crystal; symmetry; method; volume-normalised absorption cross-section of a small spherical particle in water over 400–700 nm [μm²/μm³]; volume-normalised absorption cross-section of a small spherical particle in water over 700–1350 nm [μm²/μm³]
PdAg2F; P4/mmm; r2SCAN meta-GGA; 29; 9.2
Mg4Zn2Ga5; P2/m; r2SCAN meta-GGA; 7.8; 1.2
Au4In3Sb3; P3m1; r2SCAN meta-GGA; 13; 2.7
YNiIn6; P4/mmm, no. 123; r2SCAN meta-GGA; 10; 4.1
LiCu2O3; Pmmn; r2SCAN meta-GGA; 20; 5.4
SrMg4Au; Pmma; r2SCAN meta-GGA; 18; 4.3
NiCo2Se4; Fd-3m, no. 227; r2SCAN meta-GGA; 17; 6.2
TmAuGe; P63mc, no. 186; r2SCAN meta-GGA; 8.8; 2.3
MgAg6Zn5; Cmmm, no. 65; r2SCAN meta-GGA; 22; 0.69
SrMg9Pt2; I41/amd, no. 141; r2SCAN meta-GGA; 22; 3.3
LaYAgAu; Amm2, no. 38; r2SCAN meta-GGA; 30; 5.5
Ta5GaGe2; I4/mcm, no. 140; r2SCAN meta-GGA; 13; 4.9
Pa2ZnAl3; P63/mmc, no. 194; r2SCAN meta-GGA; 14; 3.6
TiNiIrGa; I-4m2, no. 119; r2SCAN meta-GGA; 10; 2.8
Nb3C2As; P63/mmc; r2SCAN meta-GGA; 16; 4.1
ScZr2Ni3; P4/mmm; r2SCAN meta-GGA; 17; 8.0
CaNiGe; P4/nmm; r2SCAN meta-GGA; 23; 9.9
CaYMgZn; P4mm, no. 99; r2SCAN meta-GGA; 24; 7.3
HfRhGe; Pnma, no. 62; r2SCAN meta-GGA; 13; 3.9
HoIrGe; Pnma, no. 62; r2SCAN meta-GGA; 12; 5.4
ScIn2; I41/amd; r2SCAN meta-GGA; 15; 4.4
ScRh2Al; P4/mmm, no. 123; r2SCAN meta-GGA; 16; 6.2
CaAuSi; P63/mmc, no. 194; r2SCAN meta-GGA; 29; 7.0
La3Ni2O7; Cmcm; r²SCAN+U; 4.4; 12